[Hf(HO2)2(O2)(OH)2]²⁻ dissolved in water, pentagonal bipyramidal, singlet, ligand bound by 4 O and 1 OH, protonated at O and coordinated O; ligand, in any protonation state: peroxide / B3LYP-D4/C-PCM with 12 explicit outer waters / dav(Hf–O_ligand) 2.123 Å / mean bond length from Hf to the ligand's OH 2.331 Å / average Hf–O distance to the hydroxo ligands 2.097 Å / number of hydrogen bonds donated to outer-sphere water molecules 2 / number of solute–outer water hydrogen bonds with the solute as acceptor 11
aqueous [Hf(O2)(OH)3(H2O)2]⁻, pentagonal bipyramidal, singlet, ligand bound by 2 O; ligand, in any protonation state: peroxide / B3LYP-D4/C-PCM with 12 explicit outer waters / dav(Hf–O_ligand) 2.096 Å / average Hf–O distance to the hydroxo ligands 2.100 Å / mean Hf–O(aqua) distance 2.329 Å / number of hydrogen bonds donated to outer-sphere water molecules 6 / number of solute–outer water hydrogen bonds with the solute as acceptor 8